First-principles data

Q: What does HSE06 on r2SCAN geometries give for a Ga atom (neighbours O at 1.80, 1.85, 1.90 and 1.92 Å; nearest metal Ga at 2.65 Å; 1.84 Å from the defect) at an O vacancy (charge +1; the missing O was bonded to 2 Ga and 1 Zn; nearest metals Ga at 1.8 Å, Zn at 2.1 Å, Ga at 2.2 Å, Zn at 2.8 Å and Ga at 3.2 Å) in a-InGaZnO (In:Ga:Zn = 2:3:1) (remark: not checked against measurements; a learned potential made the glass; it may ionize in a larger cell; this method's Ga and In couplings were 30 to 70% too small in two measured radicals; the isotropic part lacks core polarization; this form is never the stable one in HSE06)?
A: The ⁶⁹Ga isotropic hyperfine coupling constant is 71.5 MHz, the smallest-magnitude ⁶⁹Ga A-tensor principal value is 66.7 MHz, the ⁶⁹Ga hyperfine coupling A$_{yy}$ (intermediate-magnitude principal value) is 67.7 MHz and the principal value of A(⁶⁹Ga) with the largest magnitude is 80.2 MHz.

Task: estimate the ωB97M-V//ωB97X-D3(BJ) result for loss of OAc from gas-phase HfCl$_3$(OAc)⁺ to form HfCl$_3$⁺ (remark: not checked against measurements).
Answer: reaction energy for dissociation at 0 K 3.20 eV

Task: estimate the r2SCAN+rVV10 result for the etch step CH3F(g) → CH3 (on 1 O) + F (on 1 Sn) (CH3F breaking its C-F bond) on SnO$_2$(110) (rutile, P4_2/mnm, clean surface) (supercell cross-section 1.29 nm²) (remark: sensitive to the slab's thickness).
Answer: scissile F–C bond length in the transition structure 2.10 angstrom and lower-bound value of the transition structure's imaginary frequency 501 cm^-1

Q: What does r2SCAN+rVV10 give for a bilayer of α-In2Se3 (fourfold side down) on α-In2Se3 (fourfold side up) in AcBbA AbBcA stacking (in-plane lattice strained -2% along both axes, site letters run upward, cations lowercase and anions uppercase) (remark: not checked against measurements; a layer's own planes slip at some shifts, so it may keep its form only by symmetry)?
A: The bilayer energy minus that of the AcBbA BcCaB stacking order is 82.18 meV per unit cell and the d$_{int}$ (distance between the layers' facing atomic planes) is 3.887 angstrom.

Task: estimate the HSE06 result for the H–F complex (H$_\text{i}$–F$_\text{O}$) in ordered Hf$_{0.5}$Zr$_{0.5}$O$_2$ (Pc) (ordered alloy, lowest-energy configuration for each charge state) (remark: the pair may not be bound; not checked against measurements).
Answer: relaxation volume ΔV$_{rel}$ of the +2 charge state, Fermi energy at the valence band edge 3.2 Å³, relaxation volume in charge state +2 with the Fermi level at the conduction band minimum 6.7 Å³, ∂E^f/∂ε$_{biax}$, (001) plane, tensile ε > 0, q = +2, E$_F$ = VBM -57 meV/% and first derivative of the defect formation energy with respect to tensile strain, [100] uniaxial stress, q = +2, Fermi level pinned at the top of the valence band -63 meV/%

Task: estimate the CCSD(T)//ωB97X-D3(BJ) result for the reaction SiF$_2$ClI(g) + e⁻ → SiFClI(g) + F⁻(g) (remark: not checked against measurements).
Answer: thermochemical reaction threshold ΔE(0 K) 3.32 eV

Q: What does optB88-vdW//rev-vdW-DF2 give for the reaction Ir(EtCp)(chd)(g) + 35/2 H2(g) → Ir(s) + 13 CH4(g) (chd: 1,3-cyclohexadiene) (remark: this method missed its lab check, putting depositions too far uphill)?
A: The reaction energy (electronic) is -14.19 eV, the reaction free energy ΔG(T = 200 °C, p$_i$ = 1 bar for each gas) is -9.40 eV, the reaction free energy ΔG(T = 300 °C, p$_i$ = 1 bar for each gas) is -8.92 eV and the reaction free energy ΔG(T = 400 °C, p$_i$ = 1 bar for each gas) is -8.39 eV.

Task: estimate the r2SCAN+rVV10 result for Y(EtCp)3 adsorbed on hydroxylated α-Al2O3(0001), with 15.3 bridging OH per nm² (0.73 intact molecules per nm²).
Answer: minimum nonbonded C(ads)···H(surf) distance 2.39 angstrom and largest change in Y-C bond length on adsorption 0.088 angstrom

Task: estimate the r2SCAN+rVV10//rev-vdW-DF2 result for W(CH$_3$)$_6$* dissociation into W(CH$_3$)$_5$* and CH$_3$* on W(110) (remark: this method puts whole depositions too far uphill).
Answer: reaction energy with each species adsorbed separately -4.71 eV

Task: estimate the PBEsol on r2SCAN+rVV10 geometries result for rutile TiO2 with 2 Al for Ti and 1 O vacancy in 16 formula units (lowest arrangement found, (001) film at 0% biaxial strain, space group Fmm2, the ideal rutile cell's axes a ≤ b) (remark: not checked against measurements).
Answer: average a-axis dynamical effective charge of aluminum 3.92 e, mean Born charge of aluminum in the b direction 3.92 e, avg. Al Born effective charge (BEC, cc component) 3.47 e, average a-axis dynamical effective charge of titanium 5.50 e, mean Born charge of titanium in the b direction 5.50 e and avg. Ti Born effective charge (BEC, cc component) 7.12 e

Task: estimate the transition-state theory on HSE06-D3(BJ)//r2SCAN+rVV10 result for AlCl3 adsorbed on amorphous SiO2 with 4.1 OH per nm² (1.45 nm² cell, gas at 10 Pa) (remark: not checked against measurements; one patch of a glass that a learned potential made; the reference surface relaxed to a lower form; the slab has a lower form).
Answer: log10 of the equilibrium fractional coverage by the intact molecule at 250 °C, ignoring reactions 0.0

Q: What does transition-state theory with Eckart tunneling on PBE0-D3(BJ)//ωB97X-D3(BJ) give for the gas-phase abstraction SiH3N(CH3)2 + H → SiH2N(CH3)2 + H2?
A: The log10(k$_∞$/cm³ molecule⁻¹ s⁻¹) at 100 °C is -10.4, the log10(k$_∞$/cm³ molecule⁻¹ s⁻¹) at 200 °C is -10.4, the log10(k$_∞$/cm³ molecule⁻¹ s⁻¹) at 300 °C is -10.3 and the log10(k$_∞$/cm³ molecule⁻¹ s⁻¹) at 400 °C is -10.3.